Within RPBE//rev-vdW-DF2, the dissociation of adsorbed CoH(PF<sub>3</sub>)<sub>4</sub> into adsorbed Co(PF<sub>3</sub>)<sub>4</sub> and H on the Co/Si-terminated CoSi(100) surface (remark: this method puts whole depositions too far uphill) is found to have a reaction energy relative to isolated adsorbed species, without coadsorbate interactions of 0.02 eV.
Within CCSD(T)//ωB97X-D3(BJ), the gas-phase dissociative electron attachment e⁻ + AlMe3(NHMe2) → AlMe2(NHMe2) + CH3⁻ (remark: not checked against measurements) is found to have a thermochemical threshold E<sub>th</sub>(0 K) of 3.62 eV.
Within ωB97M-V//r²SCAN+rVV10, the reaction MoF6 → MoF5* + F* on amorphous WO<sub>3</sub> with 4.1 × 10¹⁴ OH/cm² (model of W native oxide) (1.46 nm² cell) (remark: r2SCAN+rVV10 missed its lab check on barriers; from a constrained structure, not a true saddle; one patch of a glass that a learned potential made) is found to have a saddle-point energy relative to the isolated reactants of -0.83 eV.
Within r²SCAN+rVV10, layered hexagonal GaN doped with 8.33 cat% Gd, held flat (clamped to the wurtzite phase's (0001) plane at 0% biaxial strain, one quasi-random Ga44Gd4N48 cell) (remark: not checked against measurements) is found to have a film energy relative to the wurtzite-type film of 513.3 meV per formula unit.
Within rev-vdW-DF2, AlH2(N(CH3)3) adsorbed on Al-terminated Al3Ta(110) (remark: this method missed its lab check) is found to have a formation energy ΔE<sub>f</sub> with respect to solid aluminum and gaseous CH<sub>4</sub>, NH<sub>3</sub> and H<sub>2</sub> of 1.28 eV.
A C atom (bonded to 3 H and P; one of 3 alike) of gaseous trimethyl(trimethylphosphine)gold (AuMe3(PMe3)) (isolated molecule) was studied in r²SCAN on r²SCAN+rVV10 geometries, where its Bader atomic charge q(C) in the electronic ground state equals -0.66 e and its net Bader charge of the core-ionized carbon atom, core-hole charge included equals -1.35 e.
The (H<sub>i</sub>–V<sub>O</sub>) defect complex in wurtzite ZnO (charge +1, atom: O with 4 Zn at 1.91 to 2.02 Å, 3.2 Å from the defect) was studied in HSE06 ΔSCF on r²SCAN geometries (remark: such values missed their lab check; the H fills the vacancy), where its O 1s core-electron binding energy shift (ΔCEBE) relative to the pristine lattice equals 0.61 eV.
A Cl atom (bonded to Si) of intact adsorbed SiH3Cl on clean Cu(111) (coverage 1.14 per nm²) was studied in PBEsol ΔSCF on r²SCAN+rVV10 geometries (remark: not checked against measurements; at best metastable, as a reacted form is lower), where its ΔE<sub>B</sub>(Cl 2p3/2) relative to Si-bonded Cl in SiH<sub>3</sub>Cl gas with the surface's pre-adsorption work function added equals -2.26 eV.
a free-standing GeO<sub>2</sub>(001) thin film (rutile, P42/mnm, 3 cation layers) (bare, held to its symmetry) was studied in r²SCAN+rVV10 (remark: the same calculation in HSE06 missed its lab check; keeps its phase only while its symmetry is held; the k-mesh can miss a band edge), where its ionisation energy I from bulk E<sub>v</sub> (mean of top and bottom faces) equals 7.75 eV.
Within HSE06 on r²SCAN+rVV10 geometries, wurtzite AlN alloyed with B at 4.17% of the cation sites ((0001) film at +2% biaxial strain, one quasi-random Al46B2N48 cell, uniform polarization reversal through the layered hexagonal structure) is found to have a computed band gap E<sub>g</sub> (at the transition state) of 4.6 eV.
Within non-spin-polarized r²SCAN+rVV10//rev-vdW-DF2 in VASP, the reaction CH3CHC* → CH2CHC* + H* on hexagonal MoSi2(10-11) (remark: the same calculation in rev-vdW-DF2 missed its lab check; these minima needn't be the lowest) is found to have an E<sub>TS</sub> − E<sub>min</sub>, with min the local minimum just before the transition state of 1.439 eV and an E<sub>TS</sub> − E(local minimum just after the TS) of 0.801 eV.
Interstitial Co in NbN (space group P-6m2) was studied in r2SCAN meta-GGA (remark: not checked against measurements), where its dissolution energy of Co, referenced to bulk Co equals 6.03 eV.
The (V<sub>O</sub>–N<sub>O</sub>) defect complex in β-Ga<sub>2</sub>O<sub>3</sub> (space group C2/m) (charge -1, on the O site with 3 Ga at 1.84 to 1.94 Å and the O site with 4 Ga at 1.87 to 2.07 Å, atom: O with 4 Ga at 1.85 to 2.14 Å, 2.7 Å from the defect) was studied in r²SCAN ΔSCF (remark: such values missed their lab check), where its O 1s XPS chemical shift vs. the equivalent site in the defect-free crystal equals -0.63 eV, its O 1s BE shift referenced to the mean over O sites in the pristine host equals -0.53 eV, its initial-state term of ΔE<sub>B</sub>(O 1s) (defective minus perfect crystal, same site) equals -0.60 eV and its ΔE<sub>B</sub>(O 1s) due to final-state effects (vs. the same site in the pristine host) equals -0.03 eV.
The model's 2 Si atoms bonded to three Si and one H in the Si in a stack of La-doped HfO<sub>2</sub>/SiO<sub>2</sub> gate stack on Si(001) was studied in PBEsol on HSE06 geometries (remark: atoms' shifts narrowly missed their lab check; one small model of the interface; the frozen core made Si's shifts 12% too large in test molecules), where its mean initial-state Si 2p BE shift vs. the mean line inside the Si equals -0.28 eV, its lowest initial-state contribution to the Si 2p chemical shift from the mean peak position inside the silicon equals -0.32 eV and its maximum initial-state Si 2p CLS with respect to the Si-interior average equals -0.24 eV.
the reaction SiHBr* → SiH* + Br* on Si-terminated ZrSi2(021) (axes c < a < b) was studied in rev-vdW-DF2 (remark: not checked against measurements), where its reaction energy relative to isolated adsorbed species, without coadsorbate interactions equals -0.87 eV.
Within PBEsol on r²SCAN geometries, Al on Zr's site in amorphous Zr61Ni39 (mean over sites) (remark: the same calculation in r2SCAN missed its lab check; a learned potential made the glass; only 1 site gave a value; sites were chosen for an easy hop of the host's atom) is found to have a vacancy-hop activation energy relative to Zr self-diffusion (migration barrier difference minus binding energy) of 0.63 eV.
Within PBEsol on HSE06 geometries, Sn on Si's site next to a vacancy of Si in diamond cubic Si (space group Fd-3m) (charge 0, spin 1, about D3d symmetry, nucleus: Si with 3 Si at 2.35 to 2.40 Å and 1 Sn at 2.86 Å, with the most spin, mean of 6 alike) (remark: the ground state is unsure) is found to have a Voronoi spin population of the atom of 0.145 electrons.
regular Zn–O bond near the interface between amorphous InGa<sub>3</sub>Zn<sub>2</sub>O<sub>8</sub> and amorphous Al<sub>2</sub>O<sub>3</sub> on top of it (0.5 Å into the amorphous InGa3Zn2O8 from interface 2, total charge 0, reaction: among the atoms of Zn-O + H2O, a step that breaks O-Al, Al-O and O-H and forms In-O, O-Al and O-H) was studied in r2SCAN meta-GGA (remark: one path at one site in one model; not checked against measurements), where its ΔE<sub>rxn</sub> equals 0.22 eV.
Within DLPNO-CCSD(T)/CBS//B3LYP-D4 plus ωB97M-V/SMD solvation, the aqueous cleavage of the Si-C bond of Si(OH)3-CH2SiH3 (a cluster model of SiC or SiCO) by HF (1 further explicit water, etchant at 1 mol/L, dissociative path) (remark: this method missed its lab check) is found to have a Gibbs free energy of the reactant complex relative to the separated reactants at 25 °C of 24.4 kJ/mol, a Gibbs energy of the first transition state relative to the separated reactants (Si-C breaks and 2 H transfers, 25 °C) of 175.3 kJ/mol, a ΔG(intermediate) vs. separated reactants (bond broken, site left vacant, 25 °C) of 133.5 kJ/mol, a ΔG(isolated reactants → TS2) at 25 °C (Si-F formation and 2 H transfers in TS2) of 159.2 kJ/mol and a relative Gibbs energy of the post-reaction complex (25 °C, separated reactants as zero) of -82.1 kJ/mol.
The band of the C-H stretch of CH2 bonded to C and N (the 3rd highest in wavenumber of 3 such; 4 modes per cell) at the reacting site after the step N-H* + Hf(NEtMe)4 → N-Hf(NEtMe)3* + HNEtMe on saturated AlN(10-10) with one Al–NH<sub>2</sub> bond per topmost Al and one N–H bond per topmost N (0.9 nm² cell) was studied in r²SCAN+rVV10 (remark: not checked against measurements; noisy force constants; the product may have lower forms), where its IR band intensity per simulation cell (electric field along the surface normal) equals 67 km/mol.
the gas-phase dissociative electron attachment e⁻ + ZnMe2(PH3) → ZnMe(PH3) + CH3⁻ was studied in B2GP-PLYP-D3(BJ)//ωB97X-D3(BJ) (remark: not checked against measurements), where its thermochemical threshold E<sub>th</sub>(0 K) equals 3.14 eV.
Within PBEsol ΔSCF on r²SCAN+rVV10 geometries, a C atom (bonded to O and 2 C) of gaseous acetone (isolated molecule) is found to have a C 1s XPS binding energy on the vacuum scale with single-line experimental calibration of 293.70 eV and a C 1s XPS peak shift in binding energy, referenced to C with 4 bonded H neighbours in CH<sub>4</sub> vapour of 2.86 eV.
Within ωB97X-D3(BJ), the gas-phase adduct of Ru(CO)<sub>3</sub> with CH<sub>3</sub>CH<sub>2</sub>I preceding oxidative addition to form Ru(C<sub>2</sub>H<sub>5</sub>)I(CO)<sub>3</sub> (singlet) is found to have an entropy with respect to the infinitely separated reactants (298 K, 1 bar) of -169.9 J/(mol K) and a Hirshfeld charge of the first reactant fragment of -0.25 e.
Within rev-vdW-DF2, SiHCl<sub>2</sub>* → SiCl<sub>2</sub>* + H* on the Si-terminated CoSi<sub>2</sub>(111) surface (remark: this method missed its lab check) is found to have an intrinsic activation energy of the surface step, from the adsorbed reactant of 0.35 eV.
the decomposition of surface-bound CHCCHCO to surface-bound CCCHCO and hydrogen adatom on Co(0001) was studied in RPBE//rev-vdW-DF2, where its intrinsic activation energy of the surface step, from the adsorbed reactant equals 1.12 eV and its E<sub>TS</sub> relative to the gas-phase reactant equals -1.14 eV.
An O atom (bonded to 4 In; 3.38 Å from the defect) at interstitial H (charge +1; as a hydroxyl; nearest metals In at 2.6 Å, Zn at 2.6 Å, In at 2.7 Å, In at 2.9 Å and In at 3.0 Å) in amorphous indium zinc oxide with an atomic In:Zn ratio of 1:1 was studied in r2SCAN meta-GGA (remark: such values missed their lab check; a learned potential made the glass; includes a lasting rearrangement of the glass), where its ¹⁷O QCC (C_Q) equals -2.76 MHz and its asymmetry η<sub>Q</sub> of the quadrupole coupling tensor equals 0.48.
a bilayer van der Waals heterostructure of ZrSe<sub>2</sub> on GaSe in the antiparallel AbbA BaC configuration (sites lettered from the bottom, anions in capitals, strained to a common lattice) was studied in r²SCAN+rVV10 (remark: not checked against measurements), where its interlayer gap Δz between the interfacial atomic planes equals 3.274 Å, its electrostatic potential of the top vacuum region relative to the bottom one equals -32.1 mV, its ω<sub>shear</sub> (rigid layers) equals 11.3 cm⁻¹, its layer-breathing phonon frequency with the layers treated as rigid equals 27.6 cm⁻¹ and its interlayer electron transfer (bottom to top) equals 0.83 ×10¹² cm⁻².
Within transition-state theory on optB88-vdW//r²SCAN+rVV10, the reaction O-H* + MoCl5 → O-MoCl4* + HCl on amorphous TiO<sub>2</sub> surface bearing 4.1 OH groups per nm² (1.46 nm² cell, gas at 10 Pa) (remark: r2SCAN+rVV10 missed its lab check on sticking probabilities; includes a surface proton's move; one patch of a glass that a learned potential made; with estimated vibrations) is found to have an Arrhenius activation energy E<sub>a</sub> with the adsorbed state as initial state, T = 250 °C of 0.50 eV and a log10 of the rate constant from the adsorbed state in s⁻¹ at 250 °C of 7.9.
Within scalar-relativistic Hartree-Fock, a two-atom system of uncharged Ca and Ag in free space (lowest electronic state found, relative to the separate atoms) (remark: not checked against measurements) is found to have an interaction potential at an internuclear distance of 2 Å of 3.341 eV, an interaction potential at an internuclear distance of 2.2 Å of 1.566 eV and an interaction potential at an internuclear distance of 2.4 Å of 0.568 eV.
Within r²SCAN on PBEsol geometries, random substitution of silicon by germanium in orthorhombic TiSi<sub>2</sub> (space group Fddd) (2.9 per 100 lattice sites, or 4% of the Si sites) is found to have a g(E<sub>F</sub>), electronic density of states per atom at the Fermi level of 0.35 states/(eV atom).
An O atom (bonded to 2 In and 2 Zn; to 3 In and 1 Zn without the defect; 2.53 Å from the defect) at an O vacancy holding one H (charge -1; as H on metal; the missing O was bonded to 3 In and 1 Zn; nearest metals In at 1.7 Å, In at 2.1 Å, In at 2.5 Å, In at 2.7 Å and Zn at 3.7 Å) in amorphous oxide with a metal composition of In:Ga:Zn = 3:1:2 was studied in r2SCAN meta-GGA (remark: not checked against measurements; a learned potential made the glass; it may ionize in a larger cell; metals trap two of the electrons, and in HSE06 such forms are almost never as stable as charge +1; without the cell's charged background, about 0.2 eV higher per unit of positive charge; with the core hole its sign may differ), where its initial-state contribution to the O 1s binding energy shift from the average over O atoms in the defect-free film equals -0.55 eV and its defect-induced initial-state shift in the O 1s binding energy of the same atom equals -0.01 eV.
Within rev-vdW-DF2, the O adatom on Rh(111) (1.8 O atoms/nm², most stable site) (remark: this method missed its lab check on pure metals) is found to have an adsorption energy E<sub>ad</sub> of oxygen with μ_O = E(H<sub>2</sub>O) − E(H<sub>2</sub>) (gas-phase molecules, E<sub>ad</sub> < 0 exothermic) of 0.14 eV.